Calculated properties

Calculations on a Ga atom (neighbours O at 1.79, 1.83 and 1.85 Å; nearest metal Ga at 2.90 Å; 1.86 Å from the defect) at an O vacancy (charge +1; the missing O was bonded to 2 Ga and 1 Zn; nearest metals Ga at 1.7 Å, Ga at 1.9 Å, Zn at 2.3 Å, Ga at 3.6 Å and In at 3.8 Å) in amorphous InGaZnO4 of low density (4.75 g/cm³) with HSE06 on r²SCAN geometries (remark: not checked against measurements; a learned potential made the glass; this method's Ga and In couplings were 30 to 70% too small in two measured radicals; the isotropic part lacks core polarization; this form is never the stable one in HSE06) yield a ⁶⁹Ga Fermi-contact hyperfine constant of 639 MHz, a principal value of A(⁶⁹Ga) with the smallest magnitude of 596 MHz, a principal ⁶⁹Ga HFCC (middle in magnitude) of 598 MHz and a ⁶⁹Ga hyperfine principal value (largest in magnitude) of 723 MHz.